- IrPt2B2 (R-3m): DFT-LDA energy of formation -0.18 eV per atom
- SrBe2TeO6 (R-3): r²SCAN energy of formation -2.32 eV per atom
- Mn2Ni4InSn (I41/amd): r²SCAN energy of formation -0.23 eV per atom
- SrMn2Si2 (I4/mmm): GGA-PBE energy of formation -0.32 eV per atom